First-principles data

* uncovered Mo(110) compared with OH/NH-terminated β-Si3N4(0001) (6.0 and 6.0 per nm² respectively), initial uptake of MoCl5 after the inhibitor pyridine (100 Pa; a full layer wherever it stays), precursor at 10 Pa: transition-state theory on rev-vdW-DF2//r²SCAN+rVV10 (no better than guessing on published processes) (remark: this method missed its lab check on sticking probabilities; first steps on ideal surfaces, not a film's selectivity; the limits are for a further step that takes 1 s or no time; the slab has a lower form; this approach missed its lab check on selectivity; uptake on Mo(110) may be too high; uptake on hydroxylated Si3N4 may be too high) lower-bound estimate of the decadic logarithm of the uptake-rate ratio of Mo(110) to hydroxylated Si3N4 at 400 °C -0.5, lower-bound estimate of the decadic logarithm of the uptake-rate ratio of Mo(110) to hydroxylated Si3N4 at 550 °C -2.9, upper bound on log10 of the Mo(110):hydroxylated Si3N4 uptake-rate ratio at 400 °C 6.0, upper bound on log10 of the Mo(110):hydroxylated Si3N4 uptake-rate ratio at 550 °C 5.7